First-principles data

According to DFT (PBEsol), a neutral Pb-on-In antisite in a sheet of In2PbF4 (28-atom cell) (remark: doubtful) has a net spin magnetisation per cell of 0.333 μ_B and a max. atomic spin moment ms of 0.036 μ_B.
At the DFT (PBEsol) level, Rh substituting for Ge in beta-Ge3N4 (space group P63/m) (1 in 18) shows a net spin magnetisation per cell of 1 μ_B.
At the DFT (r2SCAN) level, a neutral tantalum-on-aluminum antisite defect (Ta_{Al}) in Al1 O6 Ta1 Ti1 (space group P42nm) (36-atom cell) shows a net spin magnetisation per cell of 1.999 μ_B and a max. atomic spin moment ms of 0.669 μ_B.
According to DFT (r2SCAN), a chromium-for-magnesium substitution (Cr_{Mg}) in B4 Mg1 (space group Pnma) (1 in 8) (remark: doubtful: the moment doesn't fit the electron count, so bands are partly filled on this k-mesh) has a net spin magnetisation per cell of 4.222 μ_B and a max. atomic spin moment ms of 3.515 μ_B.